{"formula": "monoclinic GdCu3O3", "sg": "P2/c", "xc": "DFT (r2SCAN)", "computed band gap [eV]": 1.2}